crystal, case, functional, remark, result
"Si(111), with one F on each top Si atom", "etch step (*Si)2SiF2 + HCl(g) → (*Si)SiClF2 + *SiH (HCl breaking the Si-Si back bond; once the site has reacted with 1 F2), 1.15 nm² cell", r²SCAN+rVV10, an adsorbed atom starts beneath the surface; other bonds change too, "r(Si–Cl) (newly formed bond, product) 2.04 Å; r(Si–H) (newly formed bond, product) 1.47 Å"
amorphous SiO₂ surface with an OH density of 4.1 nm⁻², "etch step (*O)2SiF2 + HCl(g) → (*O)SiClF2 + *OH (HCl breaking the Si-O back bond; once the site has reacted with 1 HF), initial Si site coordination: 2 F at 1.57/1.57 Å + 2 O at 1.61/1.61 Å, A_cell = 1.45 nm²", r²SCAN+rVV10, "one patch of a glass that a learned potential made; one site of one small amorphous model; the surface is metastable, as it has a lower form", "length of the Si–Cl bond formed in the reaction, in the product geometry 2.04 Å; length of the O–H bond formed in the reaction, in the product geometry 0.98 Å"
"OH/NH-terminated β-Si₃N₄(0001) (6.0 OH/nm², 6.0 NH/nm²)", "etch step (*N)2(*NH)SiF + HCl(g) → (*N)(*NH)SiClF + *NH (HCl breaking the Si-N back bond (to *N)), 1.50 nm² surface cell", r²SCAN+rVV10, "the surface is metastable, as it has a lower form", "r(Si–Cl) (newly formed bond, product) 2.37 Å; r(N–H) (newly formed bond, product) 1.01 Å"